DFT results

amorphous ZrF₄ (a-ZrF₄), reaction Zr* + 4 F* + 2 HBr(g) → Zr vacancy + ZrF2Br2(g) + 2 HF(g) at a top Zr atom (originally bonded to 6 F), 1.39 nm² cell | HSE06-D3(BJ)//r2SCAN+rVV10 (remark: r2SCAN+rVV10 missed its lab check on which materials etch; one site of one small amorphous model) | overall reaction energy per atom removed: 2.97 eV